When LiTaO$_3$ (lithium tantalate) in R3c (LiNbO$_3$ structure, under uniaxial tensile stress along [0001]) is calculated with r2SCAN meta-GGA (remark: past the first instability in r2SCAN), the interatomic distance of the most elongated Ta-O neighbor pair at 15% strain in tension is 2.267 Å, the interatomic distance of the most elongated Ta-O neighbor pair at 17.5% strain in tension is 2.317 Å, the interatomic distance of the most elongated Ta-O neighbor pair at 20% strain in tension is 2.370 Å, the interatomic distance of the most elongated Ta-O neighbor pair at 22.5% strain in tension is 2.424 Å, the interatomic distance of the most elongated Ta-O neighbor pair at 25% strain in tension is 2.480 Å and the interatomic distance of the most elongated Ta-O neighbor pair at 27.5% strain in tension is 2.540 Å.